N$_3$Nb$_4$ in I4/mmm, F at a vacancy trap on the N sublattice, minimum-energy V_N site, F neighbors: 6 Nb; r²SCAN+rVV10 on rescaled r²SCAN geometries (remark: not checked against measurements; the lowest interstitial has a host atom off its site, which may take a high barrier to reach); binding energy of interstitial F to the vacancy (positive if they attract, without zero-point energy): 0.98 eV; binding energy of interstitial F to the vacancy (positive if they attract, with zero-point energy from r2SCAN): 0.98 eV